With harmonic transition-state theory on r2SCAN+rVV10//rev-vdW-DF2, we obtain for the reaction CH* → C* + H* on Si-terminated tetragonal MoSi2(112) (remark: the same calculation in rev-vdW-DF2 missed its lab check on barriers; the surface itself rearranges) a decadic logarithm of the forward rate coefficient in s⁻¹ at 200 °C of -6.5, a decadic logarithm of the forward rate coefficient in s⁻¹ at 300 °C of -3.0, a decadic logarithm of the forward rate coefficient in s⁻¹ at 400 °C of -0.6 and a log10 kb (s⁻¹ per site, unit coverages) at 300 °C of 5.1.
Calculations on [Ce(C₃H₂O₄)(OH)(H₂O)₆] (solvent: water) (dodecahedral, doublet, ligand bound by 1 carboxyl O; ligand, in any protonation state: malonate) with ωB97M-V/SMD//B3LYP-D4 with no outer waters yield a q_IAO(Ce) of 1.38 e, an intrinsic atomic orbital charge on the malonate ligand of -1.49 e, a mean IAO partial charge on the H₂O ligands of 0.11 e, an IAO charge on the hydroxide ligand of -0.53 e, an intrinsic atomic orbital (IAO) charge of the most positive hydrogen of 0.426 e and a spin population on Ce of 1.01.
Calculations on YB4 (P4/mbm) (r2SCAN structure) with PBEsol + Boltzmann transport with a constant mean free path (remark: not checked against measurements) yield a Δρ⊥/ρ0 (orbital, averaged over three axes, Bλ = 100 T·nm) of 3.7 %, a Δρ⊥/ρ0 (orbital, averaged over three axes, Bλ = 1000 T·nm) of 110 %, an ordinary (orbital) longitudinal magnetoresistance averaged over three axes at a field–mean-free-path product of 100 T nm of 1.8 % and an ordinary (orbital) longitudinal magnetoresistance averaged over three axes at a field–mean-free-path product of 1000 T nm of 27 %.
With optB88-vdW//r2SCAN+rVV10, we obtain for MoCl5 adsorbed on a full inhibitor layer of bis(dimethylamino)dimethylsilane (bound by SiMe2(NMe2)2 + H* → SiC4H12N* + C2H7N; 1.7 per nm²) on amorphous HfO₂ with 6.7 OH/nm² (A = 1.19 nm² per cell) (remark: not checked against measurements; one patch of a glass that a learned potential made) a ΔE_ads for the molecularly adsorbed state (negative = stable) of -0.91 eV.
Calculations on the dissociation of gaseous BF(OH) into BF and OH with PBE0-D3(BJ)//ωB97X-D3(BJ) (remark: not checked against measurements) yield a bond dissociation energy at 0 K of 4.24 eV.
With PBEsol on HSE06 geometries, we obtain for the Sn–vacancy complex (Sn_In–Vac_In) in InGaZnO₄ (P2/m) (Ga and Zn ordered in rows, charge -1, spin 1/2, on the In site with 6 O at a mean 2.19 Å and the In site with 6 O at a mean 2.19 Å, about C1 symmetry, nucleus: O with 1 Zn at 2.02 Å and 2 In at 2.23 Å, with the most spin) an isotropic hyperfine interaction with the oxygen-17 nucleus of -20.4 MHz, an anisotropic ¹⁷O hyperfine coupling constant b (A∥ = a + 2b) of -81.1 MHz, a CQ(¹⁷O) of -7.77 MHz and an atomic spin population (Voronoi partitioning) of 0.569 electrons.
Calculations on interstitial O in a non-crystalline In-Ga-Zn mixed oxide (In:Ga:Zn = 2:3:1 by moles of metal) (site where it relaxes to a peroxide ion in the 0 charge state, with one O coordinated to In at 2.10 and 2.13 Å and the other to Ga at 1.91 Å and In at 2.33 Å) with HSE06 (relaxed in HSE06) (remark: a learned potential made the glass; not checked against measurements, and a related check on crystals missed; one site in one model; a lower form of another sort isn't counted) yield a (−/0) charge transition level below the CBM of 0.61 eV, a (2−/−) charge transition level below the CBM of 1.49 eV, a (−/0) charge transition level above the VBM of 2.18 eV and a (2−/−) charge transition level above the VBM of 1.31 eV.
With r2SCAN+rVV10, we obtain for Zn and Hf co-doped wurtzite GaN (16.7% and 16.7% of cation sites, respectively) ((0001) epitaxial film, +2% biaxial strain, alloy modeled by one Ga₃₂Zn₈Hf₈N₄₈ SQS) (remark: not checked against measurements) an a lattice parameter of 3.324 Å and a c-axis lattice constant of 5.122 Å.
Calculations on Si–N bond cleavage in Si(NH₂)₂(OH)-NHSiH₃ (a silicon nitride cluster model) by OH⁻ with N(CH₃)₄⁺ in aqueous solution (associative alternative to the most favorable pathway found, 1 M etchant as a preformed complex, 3 added explicit waters) with r2SCAN-D4/SMD//B3LYP-D4 (remark: this method missed its lab check; ωB97M-V's Si-N barriers are far below those from measured etch rates) yield a Gibbs free energy barrier at 25 °C (largest rise from the reactants or any preceding minimum) of 62.2 kJ mol⁻¹.
Calculations on the Mg + Os system (two neutral atoms in free space) (putative electronic ground state) with scalar-relativistic r2SCAN yield an energy spacing of the two most stable electronic configurations identified at an interatomic distance of 0.6 Å of 0.27 eV, an energy spacing of the two most stable electronic configurations identified at an interatomic distance of 0.7 Å of 0.47 eV, an energy spacing of the two most stable electronic configurations identified at an interatomic distance of 0.8 Å of 0.51 eV, an energy spacing of the two most stable electronic configurations identified at an interatomic distance of 0.9 Å of 0.32 eV, an energy spacing of the two most stable electronic configurations identified at an interatomic distance of 1.2 Å of 0.91 eV and an energy spacing of the two most stable electronic configurations identified at an interatomic distance of 1.3 Å of 0.33 eV.
With r2SCAN+rVV10//rev-vdW-DF2, we obtain for the sublimation 1/2 Ga2(C8H15N2)2(Et)4(s) → GaC12H25N2(g) (C8H15N2 has SMILES CCC(C)N=C1CCC[N-]1) (molecular crystal, space group P21/c, Z = 2 in the primitive cell, hypothetical structure based on the Al analogue) (remark: the same calculation in rev-vdW-DF2 missed its lab check on differences between like compounds) an electronic energy change on sublimation (no vibrational terms) of 133.5 kJ mol⁻¹ and a latent heat of sublimation at 298 K of 127.9 kJ mol⁻¹.
With DFT-PBEsol, we obtain for Pca2₁ HfO₂:N (6.25% anion-site substitution, 3.12% of O sites vacant for charge compensation) (unstressed Hf₃₂O₅₈N₄ supercell, single-domain, long axis labelled 1, positive 3 along the polarization relative to the fluorite parent phase) (remark: not checked against measurements) a piezoelectric stress constant e33 of -0.45 C m⁻², a piezoelectric stress constant e31 of -0.48 C m⁻², a piezoelectric stress constant e32 of -0.89 C m⁻², a piezoelectric stress constant e15 of -0.06 C m⁻² and a piezoelectric stress constant e24 of 0.96 C m⁻².
Calculations on the reaction [C2F3O2]* + Ru(tmm)(CO)3 → [C2F3O2]Ru(tmm)(CO)2* + CO (Ru(tmm)(CO)3 = tricarbonyl(trimethylenemethane)ruthenium) at a full inhibitor layer of CF3COOH (bound by CF3COOH + NH2* → C2O2F3* + NH3; 3.4 per nm²) on amorphous Si3N4 with 4.3 NH2 and 4.3 NH per nm² (1.16 nm² cell) with optB88-vdW//r2SCAN+rVV10 (remark: not checked against measurements; its edge-sharing tetrahedra may be unusually reactive; one patch of a glass that a learned potential made; the slab has a lower form) yield a reaction energy from the separated reactants to the adsorbed products of 0.82 eV and a reaction energy to the fully separated products, referenced to the separated reactants of 1.05 eV.
With ωB97M-V/SMD//B3LYP-D4 with no outer waters, we obtain for [Al(H₂O)₆]³⁺(aq) (oct., spin mult. 1) a highest occupied orbital eigenvalue εH of -13.354 eV, a LUMO energy (may be a diffuse state) of 0.156 eV, an implicit-solvent free energy of solvation of -1971.8 kJ mol⁻¹ and an electric dipole moment μ (centre-of-mass origin) of 2.11 D.
Calculations on an extra Mg atom in organosilicate glass (SiCOH) with one methyl group to each Si (charge +1, mean over cells' lowest sites) with DFT-r2SCAN (remark: the glass is a bond-switching model) yield a QTAIM charge of Mg of 1.09 e and a N↑ − N↓ of 1 μ_B.
Calculations on a 2-atom Pd cluster on hydroxylated α-Al2O3(0001), with 15.3 bridging OH per nm² (unreacted with the surface) with HSE06+D3(BJ)//r2SCAN+rVV10 (remark: the same calculation in r2SCAN+rVV10 missed its lab check) yield an energy of the heaped or upright form less the flat-lying form of 0.08 eV.
Calculations on the gas-phase reaction HfCpCl3 + Si(O)(OSiH3)2 → Hf(OSiCl(OSiH3)2)CpCl2 (second reactant: a molecular model of a silanone, which is an Si=O; surface modeled: silica) with ωB97X-D3(BJ) yield a hafnium–chlorine distance across the broken bond in the product of 4.36 Å, a Mayer bond order of the broken Hf-Cl bond in the product of 0.00, a r_Hf–O (new bond, product geometry) of 1.95 Å, a Mayer bond order of the product's new hafnium–oxygen bond of 0.97, a r_Si–Cl (new bond, product geometry) of 2.06 Å and a Mayer bond order of the product's new silicon–chlorine bond of 1.09.
Calculations on beta-MgAgSb (relaxed using the r2SCAN functional) with DFT-PBEsol yield a G/A (ballistic) across (001) of 0.133 ×10¹⁵ S/m², a G/A (ballistic) across (100) of 0.151 ×10¹⁵ S/m², a G/A (ballistic) across (110) of 0.165 ×10¹⁵ S/m², a G/A (ballistic) across (101) of 0.158 ×10¹⁵ S/m² and a G/A (ballistic) across (111) of 0.165 ×10¹⁵ S/m².
Calculations on a N interstitial (Nᵢ) in cubic diamond (C) (net charge -1 e) with PBEsol (partly with r2SCAN force constants) + T-matrix (remark: not checked against measurements; from a small supercell, whose images affect the defect strongly) yield a resonant frequency of phonon–defect scattering of 9.6 THz.
Calculations on the breaking of the silicon-silicon bond in Si(SiH₃)F₂-SiH₃ (a molecular model of silicon) by HF under aqueous conditions (associative pathway, 4 additional explicit waters, etchant concentration 1 mol/L) with ωB97M-V/SMD//B3LYP-D4 (remark: this method missed its lab check) yield a ΔG‡ component at 25 °C from the electronic energy in vacuum of 106.6 kJ mol⁻¹, a continuum solvation term of the activation Gibbs energy ΔG‡ at 25 °C of -83.5 kJ mol⁻¹, a zero-point energy contribution to the Gibbs free energy of activation at 25 °C of -8.9 kJ mol⁻¹, a ΔH‡_thermal (25 °C, excl. ZPE) of 3.3 kJ mol⁻¹ and an entropic barrier −TΔS‡ at 25 °C of 46.6 kJ mol⁻¹.
Calculations on the reaction MoCl5 → MoCl4* + Cl* at a full inhibitor layer of (dimethylamino)trimethylsilane (bound by SiMe3(NMe2) + H* → SiC3H9* + C2H7N; 2.5 per nm²) on disordered RuO2 layer on Ru(0001), with 3.8 OH per nm² (a model of ruthenium's native oxide) (1.57 nm² cell) with r2SCAN+rVV10 (remark: not checked against measurements; one patch of a glass that a learned potential made; the top may be a constrained point on the way into the layer) yield an apparent barrier (transition state vs. separated reactants) of 0.04 eV, an activation energy Ea referenced to the adsorbed state of 0.76 eV and an inhibitor-induced shift in transition-state energy (inhibited minus uninhibited surface, each at its best site) of 2.29 eV.
Calculations on the Σ9 (114)[1-10] symmetric tilt grain boundary in fluorite CoSi2 with DFT-r2SCAN (remark: not checked against measurements) yield a grain boundary energy (γgb) of 1.242 J/m2 and a Vxs/A of 0.30 Å.
With transition-state theory with Eckart tunneling on r2SCAN-D4//ωB97X-D3(BJ), we obtain for the gas-phase oxidative addition Mo(CH2CHCH2)Cp(CO) + HCl → MoH(CH2CHCH2)CpCl(CO) (remark: the same calculation in ωB97M-V missed its lab check on rates; part of the path wasn't followed, so the barrier may be higher; overstated, as the saddle lies below the reactants; may be far slower at low pressure) a log10 rate constant (cm3 molecule-1 s-1, 100 °C, high-P limit) of -9.4, a log10 rate constant (cm3 molecule-1 s-1, 200 °C, high-P limit) of -9.4, a log10 rate constant (cm3 molecule-1 s-1, 300 °C, high-P limit) of -9.4 and a log10 rate constant (cm3 molecule-1 s-1, 400 °C, high-P limit) of -9.6.
Calculations on wurtzite AlN with Mg on 8.33% of the cation sites and Si on 8.33% of the cation sites (stress-free, one quasi-random Al40Mg4Si4N48 cell, uniform polarization reversal through the layered hexagonal structure) with DFT (LDA) (remark: the same calculation in r2SCAN+rVV10 missed its lab check; real films switch at far lower fields) yield an intrinsic coercive field from max. dE/dP along the path, forward switching of 27.6 MV/cm and an intrinsic coercive field for backward switching, from the steepest slope of the energy path of 27.7 MV/cm.
Calculations on gaseous NiCl2(NCMe) (name: (acetonitrile)dichloronickel) with binary-encounter-Bethe (BEB) theory on Hartree-Fock orbitals with an ωB97M-V threshold (remark: not checked against measurements; Hartree-Fock's electronic state may differ from DFT's) yield a total electron ionization cross section at 70 eV of 14.6 Å², a total electron ionization cross section at 100 eV of 14.4 Å², a total electron ionization cross section at 200 eV of 11.8 Å², a total electron ionization cross section at 500 eV of 7.19 Å² and a total electron ionization cross section at 1000 eV of 4.45 Å².
With DFT-r2SCAN, we obtain for an O atom (bonded to 1 In, 1 Ga and 2 Zn; 2.86 Å from the defect) at interstitial H (charge -1; as H on metal; nearest metals In at 1.8 Å, Ga at 2.7 Å, Ga at 2.7 Å, Zn at 2.8 Å and Zn at 2.9 Å) in amorphous In-Ga-Zn oxide (In:Ga:Zn = 1:3:2) (remark: such values missed their lab check; a learned potential made the glass; usually not the lowest form at this charge; the sign means little, as η is near 1) a NQCC C_Q for ¹⁷O of 3.38 MHz and an electric field gradient asymmetry parameter of 0.93.
With DFT-r2SCAN, we obtain for the bcc Mo(110) / Pnma Ru2Si(010) junction (bottom layer named first, 11:2 surface-cell coincidence, residual strain ≤ 0.4%, close-packed rows at 6° to those of the preceding crystal) (remark: an idealized interface) an interlayer spacing between the lower Mo and the upper Ru₂Si of 2.23 Å, a shortest cross-interface Mo-Si distance, bottom Mo to top Ru₂Si of 2.49 Å and a shortest cross-interface Mo-Ru distance, bottom Mo to top Ru₂Si of 2.44 Å.
With r2SCAN+rVV10//rev-vdW-DF2, we obtain for the Langmuir-Hinshelwood step O* + C5H5* → OH* + cyclo[CCHCHCHCH]* on the (211) facet of Rh (remark: not checked against measurements; the slab's lower magnetic state isn't used) a reaction energy E_rxn, non-interacting separate adsorbates of -0.21 eV.
With ωB97X-D3(BJ), we obtain for the product complex of the gas-phase silylation ScCp2Cl + SiH4 → Sc(SiH3)Cp2 + HCl (S = 0) a molar entropy at 298 K and 1 bar referenced to the isolated reactants of -137.1 J/(mol K) and a Σq_Hirshfeld (atoms of reactant 1) of 0.15 e.
With PBEsol on HSE06 geometries, we obtain for N on O's site next to a vacancy of O in wurtzite ZnO (P63mc) (charge +2, spin 1/2, about Cs symmetry, nucleus: Zn with 1 N at 1.94 Å and 3 O at 1.98 Å, 1.94 Å from the atom with the most spin) a CQ(⁶⁷Zn) of -14.0 MHz and an atomic spin population (Voronoi partitioning) of 0.019 electrons.
With LAK ΔSCF on r2SCAN geometries, we obtain for an O atom (neighbours Ga at 1.89 Å (which has 4 O), Ga at 2.11 Å (5 O), In at 2.16 Å (5 O), Zn at 2.17 Å (4 O); 1.68 Å from the defect) at an O vacancy (charge +2; the missing O was bonded to 1 In, 1 Ga and 1 Zn; nearest metals Zn at 2.0 Å, Ga at 2.5 Å, In at 2.5 Å, Zn at 3.2 Å and Ga at 3.6 Å) in amorphous InGaZnO_x (In/Ga/Zn molar ratio 4/2/3) (remark: not checked against measurements; a learned potential made the glass; without the cell's charged background, about 0.2 eV higher per unit of positive charge) a ΔBE(O 1s) relative to the O mean in the defect-free film of 1.36 eV.
With DD-PBE0 + transition-state theory with r2SCAN prefactors, we obtain for O vacancy in amorphous In–Zn–O with a cation ratio In:Zn of 2:1 (simulation cell of 168 atoms, sample ID 3) (remark: a learned potential made the glass; not checked against measurements; corrected for the glass's own relaxation; a lower path may be missing) a defect diffusivity at 100 °C in charge state +2, as log10(D in cm²/s) of -16.6, a defect diffusivity at 200 °C in charge state +2, as log10(D in cm²/s) of -13.1, a defect diffusivity at 300 °C in charge state +2, as log10(D in cm²/s) of -10.9 and a defect diffusivity at 400 °C in charge state +2, as log10(D in cm²/s) of -9.4.